Computed values

r2SCAN run on InGaZnO₄ (amorphous), In atom (bonded to 4 O and 1 H; to 5 O without the defect; 1.82 Å from the defect) at an O vacancy holding two H (charge +2; as one H on metal and a hydroxyl; the missing O was bonded to 3 In and 1 Zn; nearest metals In at 1.8 Å, Zn at 2.0 Å, In at 2.4 Å, In at 2.6 Å and Ga at 3.5 Å) (remark: such values missed their lab check, which had only other elements; a learned potential made the glass; includes a lasting rearrangement of the glass) finished: C_Q (e²qQ/h) of ¹¹⁵In = -82 MHz, ηQ = 0.57